{"compound": "VO₃", "space_group": "C2/m", "system": "F dopant on an O site (site 4 of 6), on 1 of 24 sublattice sites", "method": "r2SCAN+D3(BJ)", "remark": "doubtful: it includes the strain energy of another functional's geometry", "substitution energy [eV]": -0.6}
{"compound": "MnZnTi₂O₆", "space_group": "R3", "system": "Al dopant on a Zn site, on 1 of 4 sublattice sites", "method": "r2SCAN meta-GGA", "substitution energy [eV]": -2.1}
{"compound": "CuGa₄Al", "space_group": "I4/mcm", "system": "In dopant on an Al site, on 1 of 4 sublattice sites", "method": "r2SCAN meta-GGA", "substitution energy [eV]": 0.5}
{"compound": "Sr₂Au₃Ga", "space_group": "Pmm2", "system": "Zn dopant on a Ga site, on 1 of 4 sublattice sites", "method": "r2SCAN+SOC", "remark": "doubtful: it includes the strain energy of another functional's geometry", "substitution energy [eV]": 0.3}
{"compound": "CuAu-ordered CuInS2", "space_group": "P-4m2", "system": "Bi substituting for S, 1 in 16", "method": "MACE-MPA-0+D3(BJ) (machine-learned potential)", "substitution energy [eV]": 2.2}
{"compound": "Mn2CoSn", "space_group": "F-43m", "system": "Ti substituting for Mn (next to 4 Mn and 4 Sn), 1 in 16", "method": "DFT (PBEsol)", "remark": "doubtful", "substitution energy [eV]": -0.6}
{"compound": "M-yttrium orthotantalate", "space_group": "C2/c", "system": "Ru dopant on a Ta site, on 1 of 4 sublattice sites", "method": "r2SCAN+D3(BJ)", "remark": "doubtful: it includes the strain energy of another functional's geometry", "substitution energy [eV]": 8.1}
{"compound": "KB₃H₈ (potassium octahydridotriborate)", "space_group": "P2₁/m", "system": "Ga dopant on a B site (4-fold site), on 1 of 12 sublattice sites", "method": "AM05", "remark": "doubtful: it includes the strain energy of another functional's geometry", "substitution energy [eV]": 0.9}
{"compound": "La₅P₄S", "space_group": "C2/m", "system": "As dopant on a P site (site 1 of 2), on 1 of 12 sublattice sites", "method": "SG4", "remark": "doubtful: it includes the strain energy of another functional's geometry", "substitution energy [eV]": 0.1}
{"compound": "TaMoS₄", "space_group": "P-6m2", "system": "As dopant on a S site (next to 3 Mo), on 1 of 16 sublattice sites", "method": "r2SCAN+D3(BJ)", "substitution energy [eV]": 2.0}
{"compound": "TiSnTe₄", "space_group": "I-4", "system": "In dopant on a Sn site, on 1 of 5 sublattice sites", "method": "HSE06 hybrid DFT", "substitution energy [eV]": 0.2}
{"compound": "NaLi₂InF₆", "space_group": "R3", "system": "Zn dopant on a Li site (site 1 of 2), on 1 of 8 sublattice sites", "method": "r2SCAN+rVV10", "substitution energy [eV]": 4.0}